Computed values

DFT-PBEsol run on Cu (space group Fm-3m), adsorbed atomic I on the (111) surface, unreconstructed, with the A step (close-packed, with a square microfacet), on the vicinal (557) surface with terraces 12.4 Å wide, one I per 7.6 Å of step, with I at the step, in an fcc hollow, bonded to 1 Cu of the step's edge and 2 Cu of the terrace (remark: converged only to about 0.04 eV) finished: work function minus that of the bare surface = -0.13 eV
DFT-PBEsol run on cubic molybdenum (Mo) (space group Im-3m), solute element Pb at the (110)-oriented free surface, (5 4 -1) vicinal slab, no reconstruction, steps ∥ [1-11], terraces 11.5 Å across, 1 step-bound Pb adatom/8.1 Å of step (remark: converged only to about 0.04 eV) finished: work function minus that of the bare surface = 0.01 eV